Computed values

We ran a fit to the RPA's screening (on r²SCAN's bands) on monoclinic S$_{5}$TeW$_{3}$ [C2/m, No. 12] and found that its reciprocal screening length is 1.36 Å⁻¹.